First-principles data

Within DFT-r2SCAN, Ti2VZn (P4/mmm) is found to have a spin-wave stiffness constant D of 854 meV Å² and an exchange stiffness parameter of 13 pJ/m.
Within DFT-r2SCAN, O6ScSr2Zr (C2/m) is found to have a spin-wave stiffness constant D of 931 meV Å² and an exchange stiffness parameter of 2.7 pJ/m.
cubic perovskite barium ruthenium trioxide was studied in DFT-r2SCAN, where its spin-wave stiffness constant D equals 408 meV Å² and its exchange stiffness parameter equals 5.6 pJ/m.
Co2Ga2Zn (P4/mbm) was studied in DFT-r2SCAN, where its spin-wave stiffness constant D equals 786 meV Å² and its exchange stiffness parameter equals 8.6 pJ/m.
Within DFT-r2SCAN, Ga2Mo3Ti3 (R32) is found to have a spin-wave stiffness constant D of 260 meV Å² and an exchange stiffness parameter of 0.44 pJ/m.
CaHfO6Ru (P-31c) was studied in DFT-r2SCAN, where its spin-wave stiffness constant D equals 312 meV Å² and its exchange stiffness parameter equals 2.1 pJ/m.
Within DFT-r2SCAN, AgAl3Zr2 (R-3m) is found to have a spin-wave stiffness constant D of 713 meV Å² and an exchange stiffness parameter of 4.1 pJ/m.
FeHf6Si2 (P-62m) was studied in DFT-r2SCAN, where its spin-wave stiffness constant D equals 388 meV Å² and its exchange stiffness parameter equals 2.2 pJ/m.